Calculated properties

SevenNet-0 (machine-learned potential) run on CuAl3 (R-3m), (11-20) surface, 5.7 Å film finished: surface energy = 0.88 J/m²
DFT-PBEsol run on Sc3AlN4 (No. 11) finished: lattice constant a = 5.368 Å, lattice constant b = 3.096 Å, lattice constant c = 10.25 Å, density = 4.306 g/cm³, mean distance to the nearest neighbour = 2.160 Å, β of the conventional cell = 99.61 °
DFT (LDA) run on MoSeTe (No. 51), 2D sheet, 1 monolayer finished: electron effective mass = 0.60 electron masses
DFT (r2SCAN) run on TiNbCN (No. 156) finished: density of states within about 0.4 eV of the Fermi level = 0.586 states/eV per atom
SCAN run on D023 zirconium trialuminide (No. 139), Ta substituting for Zr, 12.5% Ta doping finished: density of states within about 0.4 eV of the Fermi level = 0.265 states/eV per atom
DFT-PBEsol run on W (Im-3m), V substituting for W, 1 in 32 finished: substitution energy = -0.44 eV
DFT (r2SCAN) run on Mg4Ni3 (No. 12), (001) face, 10.7 Å thick film finished: work function = 3.33 eV
r²SCAN+rVV10 run on Mo4SSe3Te4 (P3m1), As substituting for Te (site 4 of 4), 1 in 12 (remark: doubtful) finished: theoretical widest gap near the Fermi level = 0.320 eV
DFT-PBE run on W2Mo (No. 65), (010) face, 4.8 Å thick film finished: surface energy = 3.80 J/m²
DFT-PBE run on MgAg2 (No. 63) finished: density of states within about 0.2 eV of the Fermi level = 0.311 states/eV per atom
HSE06@PBE run on In3Ga2AlP6 (C2), (100) surface, 6.0 Å film finished: ionization energy = 5.86 eV
RPBE run on YSc2InN4 (No. 119), (100) face, 9.3 Å thick film finished: electron affinity = 2.21 eV
DFT-PBE run on orthorhombic barium titanium oxide, neutral O vacancy (next to 1 Ti), 30 atoms per supercell, pure elements as reference finished: formation energy = 5.30 eV
DFT-PBEsol run on WMo2 (P-3m1), Zr substituting for W, 1 in 9 finished: substitution energy = -0.11 eV
DFT-PBE run on MnGe (P213), (001) surface, 7.1 Å film finished: mean distance to the nearest neighbour = 2.451 Å, distance between the film's outermost nuclei = 5.764 Å, shortest distance between two atoms = 2.418 Å
DFT-PBEsol run on LiMoC2 (No. 166) finished: volume = 10.3 Å³ per atom